Simulation summary

1. K2UO4 in I4/mmm, +1% biaxial strain in the (100) plane: r²SCAN (remark: without LO-TO splitting) highest zone-center phonon 683 cm⁻¹